{"compound": "MgCa2", "space_group": "P4/mmm", "method": "r2SCAN", "optical absorption per unit volume of a small spherical particle in water between 400 and 700 nm [μm²/μm³]": 48, "optical absorption per unit volume of a small spherical particle in water between 700 and 1350 nm [μm²/μm³]": 4.8}
{"compound": "AuCu3Sc2", "space_group": "P4mm", "method": "r2SCAN", "optical absorption per unit volume of a small spherical particle in water between 400 and 700 nm [μm²/μm³]": 15, "optical absorption per unit volume of a small spherical particle in water between 700 and 1350 nm [μm²/μm³]": 7.5}
{"compound": "Zn8Cu4Zr", "space_group": "I4/mmm", "method": "r2SCAN", "optical absorption per unit volume of a small spherical particle in water between 400 and 700 nm [μm²/μm³]": 18, "optical absorption per unit volume of a small spherical particle in water between 700 and 1350 nm [μm²/μm³]": 3.9}
{"compound": "HgIBr3", "space_group": "C2/m", "method": "r²SCAN+rVV10", "optical absorption per unit volume of a small spherical particle in water between 400 and 700 nm [μm²/μm³]": 5.8, "optical absorption per unit volume of a small spherical particle in water between 700 and 1350 nm [μm²/μm³]": 13}